DFT results

yttrium bismuth chloride YBiCl6 (P-3), element: Cl, temperature: 600, vacancies: 2 / PET-MAD, by classical dynamics / log10 of Cl's tracer diffusion coefficient (or its upper limit) at 600 K with 2% of its sites empty, in dynamics under a universal potential -6.83 cm²/s / log10 of Cl's ionic conductivity (or its upper limit) at 600 K with 2% of its sites empty, in dynamics under a universal potential -1.89 S/cm